CaNiGa6 (P4/mmm), neutral Ga vacancy (9-fold site), 32-atom cell by HSE06 => density of states within about 0.4 eV of the Fermi energy 0.246 states/eV per atom
B1 YSe by HISS => density of states within about 0.4 eV of the Fermi energy 0.382 states/eV per atom
CoHfGe (P4/nmm, #129), gallium on the germanium site, 1 in 8 by HISS => density of states within about 0.4 eV of the Fermi energy 0.404 states/eV per atom
Zn$_{3}$Pt$_{8}$ (C2/m, #12) by PBEsol => heat of formation -0.3 eV atom⁻¹
Sn$_{2}$Ir (Fm$\bar{3}$m, #225), zinc on the tin site, 1 in 16 by SOGGA (remark: doubtful: it includes the strain energy of another functional's geometry) => substitution energy 0.7 eV
InMn$_{4}$Nb (F$\bar{4}$3m, #216), neutral missing niobium atom, 24-atom cell by PBEsol+DMFT => highest long-lived on-site d-electron moment in the paramagnetic (PM) phase 3.311 Bohr magnetons, maximum instantaneous local moment of a d shell 3.530 Bohr magnetons
NiCoIr$_{2}$(100) surface (I$\bar{4}$m2, #119), 3.6 Å film by HSE06 => electron work function 5.0 eV
AlGa$_{5}$N$_{5}$As (P3, #143), indium on the gallium site (site 3 of 3), 20% In by TASK => strong-absorption onset (α = 10 μm⁻¹) 4.055 eV, optical reflectivity at a wavelength of 589 nm 18.95 %, optical constant n at 589 nm 2.542, optical constant k at λ = 589 nm 0.004, optical constant n at 193 nm 2.511, optical constant k at λ = 193 nm 1.208
Zr$_{2}$Hf$_{8}$C$_{7}$N (Cc, #9), far pair by PBEsol (remark: doubtful) => defect–defect interaction energy (negative if attractive) -0.003 eV
PtSrO$_{3}$(110) surface (Cmcm, #63), 12.2 Å film by BEEF-vdW => electron affinity 4.5 eV
SnPtHf$_{6}$ (Pm$\bar{3}$, #200), neutral antisite tin on the platinum sublattice, 32-atom cell by r²SCAN+SOC => density of states within about 0.4 eV of the Fermi energy 0.782 states/eV per atom
GaPdRuHf(100) surface (I$\bar{4}$m2, #119), 6.3 Å film by r2SCAN => density of states within about 0.2 eV of the Fermi energy 0.708 states/eV per atom
NiRuY$_{2}$(110) surface (Fm$\bar{3}$m, #225), 4.7 Å film by HSE06 => calculated energy gap 0.0 eV
RuMgAs(10$\bar{1}$0) surface (P$\bar{6}$2m, #189), 5.8 Å film by r2SCAN => electron work function 4.2 eV
Zn$_{5}$Sc$_{4}$Ca(110) surface (P4/mmm, #123), 4.7 Å film by LDA => density of states within about 0.2 eV of the Fermi energy 1.431 states/eV per atom
MgCaS$_{2}$, thin (001)-oriented layer, about 8 Å thick (on the ordered crystal's own axes), with Mn for the outermost Mg by HISS => electron affinity 1.8 eV